Simulation summary

V4Ir (I4/m) by r2SCAN meta-GGA → bulk elastic modulus 241 GPa
K₂Se₃S₂₂ (C2) by r2SCAN+rVV10 → V/N 28.5 Å³ per atom
NaTa₁₁B₄Bi₂ (Pmmn) by r2SCAN meta-GGA → V/N 16.9 Å³ per atom
Mo₃Al₂C (P4₁32) by HSE06 hybrid DFT → V/N 13.2 Å³ per atom
MoZn₄In₇Sn₄P₁₅Cl (P1), element: Sn by r2SCAN meta-GGA → range of ¹¹⁹Sn Mössbauer isomer shifts across sites 0.53 mm/s, peak separation of the ¹¹⁹Sn quadrupole doublet 1.59 mm/s
Nb3W2Si3C (C2/m), (100) surface by r2SCAN+rVV10 → E_vac − E_F 4.65 eV
BaVO3 (Pm-3m), double counting: following, kelvin: 600 by r2SCAN+DMFT at 600 K, paramagnetic → computed paramagnetic-phase band gap from dynamical mean-field theory 0.0 eV
LiAlSi₂P₄ (I-4) by the study of doping limits (r2SCAN+rVV10, against HSE06's band edges) → VBM-referenced Fermi energy at the hole-doping limit 0.94 eV, E_CBM − E_pin for n-type doping -0.06 eV, min(n-type doping limit below CBM, p-type doping limit above VBM) -0.06 eV
Pt₂GaSi (P2₁/m), (001) facet by r2SCAN meta-GGA → γ_surf 1.43 J m⁻²
Fe2TcIn (I4/mmm) by r2SCAN meta-GGA → shear modulus 64 GPa, E 167 GPa
Hf₅Pt₂Cu₃In₃Sn₂ (C2) by r2SCAN+rVV10 → V/N 20.1 Å³ per atom
Mo₂CoB₂ (Immm) by r2SCAN meta-GGA → mass density 8.93 g cm⁻³, ΔE vs. competing phases -8 meV/atom, cohesive energy of the solid 6.13 eV per atom, D(E_F) 0.52 per eV per atom
Rb₆Al₃H₄F₁₁ (Pmmm) by HSE06 hybrid DFT → computed minimum direct band gap 4.84 eV, computed fundamental gap including spin–orbit effects 4.84 eV
Ga2Ti2Sn2O9 (Pbam) by HSE06 hybrid DFT → computed minimum direct band gap 2.27 eV, computed fundamental gap including spin–orbit effects 2.16 eV
YHfRe₄ (P6₃mc), (21-30) facet by r2SCAN meta-GGA → E_vac − E_F 3.83 eV
GaAl3O6 (Cm), (010) surface by r2SCAN meta-GGA → γ_surf 2.15 J m⁻²